First-principles data

crystal; symmetry; functional; remark; result
trigonal HfPt3S6Se2; P3m1, No. 156; MACE-MPA-0+D3(BJ) (machine-learned potential); without LO-TO splitting; top zone-centre optical mode 326 cm-1
trigonal YInSe3; P3m1, No. 156; DFT (LDA); -; conduction-band effective mass 0.19 m_e